PBE0-D3(BJ)//ωB97X-D3(BJ) predicts that the reaction Si(SiH$_3$)F$_2$(g) + e⁻ → Si(SiH$_3$)F⁺(g) + F⁻(g) + e⁻ (remark: not checked against measurements) has a 0 K thermochemical threshold energy of 10.31 eV. DFT-r2SCAN predicts that an In atom (neighbours O at 2.09, 2.14, 2.14, 2.24, 2.30 and 2.41 Å; nearest metal Ga at 3.12 Å) in amorphous In-Ga-Zn oxide (In:Ga:Zn = 2:3:1) (defect-free, quenched sample 2) (remark: not checked against measurements; a learned potential made the glass) has a ΔE$_B$(In 1s, initial state) with respect to the pristine-film In average of -0.04 eV. ωB97X-D3(BJ) gives gaseous TaF5(NCMe)⁻ (doublet, anion of: (acetonitrile)pentafluorotantalum) an energy of zero-point vibrations of 1.530 eV. DFT-r2SCAN gives an O atom (bonded to 4 In; 3.01 Å from the defect) at interstitial H (charge +1; as a hydroxyl; nearest metals In at 2.6 Å, In at 2.6 Å, In at 2.7 Å, In at 3.1 Å and In at 3.3 Å) in glassy In$_2$O$_3$ (remark: such values missed their lab check; a learned potential made the glass) a ¹⁷O quadrupolar coupling constant C_Q of -3.20 MHz and an EFG tensor asymmetry of 0.15.